optB88-vdW//rev-vdW-DF2 run on breakdown of Al(CH3)3Cl already adsorbed on rhodium (100) into Al(CH3)2Cl* and CH3* (remark: this method puts whole depositions too far uphill) finished: reaction energy (each species adsorbed separately) = -1.21 eV
RPBE run on a single N adatom on Nb(100) (remark: not checked against measurements) finished: adsorption energy from the free atom (negative if bound) = -7.934 eV
rev-vdW-DF2 on r²SCAN+rVV10 geometries run on amorphous TiSi2O6, one Ne atom, at one cell's lowest site, centred 2.91 Å from the nearest atom of the undisturbed glass, closest contact Ne to O 3.11 Å (remark: not checked against measurements; a learned potential made the glass; bonds of the glass change; counted from a lower form of the glass) finished: solution energy (from the free gas, negative if bound) = -0.12 eV
r²SCAN+rVV10 run on a single Sb adatom on Zn(0001) (remark: this method missed its lab check on barriers) finished: hopping diffusion barrier in the easiest direction = 0.128 eV